Formula, Space group, Case, Method, Remark, net magnetic moment μ [μ_B/atom]
Sc4ZrFe5, P4/mmm, -, MS-PBEl, -, 0.12
Mo3VSe8, P-6m2, -, r2SCAN+D3(BJ), -, 0.08
RbNiF6, R-3m, on the lattice of RbPdF6, LDA, -, 0.12
VTe2, P63mc, at 0.5 GPa, LDA, doubtful, 0.00
Pu2Rh2In, P4/mbm, +3% shear strain between [110] and [001], PBEsol+D3(BJ), -, 1.96
MnCo2Pb, Fm-3m, +0.75% uniaxial strain along [001], LDA, -, 1.26
FeMn2Ni, P2/m, -, r²SCAN, -, 2.13
L12 Fe3Ga, Pm-3m, -1% uniaxial strain along [110], optB88-vdW+SOC, -, 1.71
Sc2Fe17, R-3m, -, GGA-PBEsol, -, 1.56
TbTlS2, R-3m, -, HSE06, -, 1.50
RbCrVCl6, P-31c, -, v2-sregTM, -, 0.67
RaSrCaFeS6, F-43m, spins alternating (111) planes, HSE03, -, 0.00
MoF3, Pm-3m, -, HSEsol, -, 0.75
CoAg3Cu4, P2/m, -, HSE06, -, 0.25
Ta2MoO6, P-31m, -, r2SCAN+SOC, -, 0.38
CoCu2Al3, P4/mmm, -, LAK, -, 0.12